{"compound": "hafnium nitride iodide (HfNI)", "space_group": "No. 166", "method": "r²SCAN+rVV10", "electron density of states mass [m_e]": 3.0, "effective density of conduction states at 300 K [per cm³]": 1.3e+20, "distance to the next conduction band [eV]": 1.34, "hole mass [m_e]": 0.81, "hole density of states mass [m_e]": 1.5, "effective density of valence states at 300 K [per cm³]": 4.8e+19}
{"compound": "TbTl", "space_group": "No. 221", "method": "r²SCAN", "mean Bader charge (Tb) [e]": 1.33, "mean Bader charge (Tl) [e]": -1.33}
{"compound": "Y10PtAl3", "space_group": "No. 194", "method": "r²SCAN", "volume [Å³/atom]": 28.0}
{"compound": "Ti2FeGa2", "space_group": "No. 141", "method": "r²SCAN", "volume [Å³/atom]": 15.2}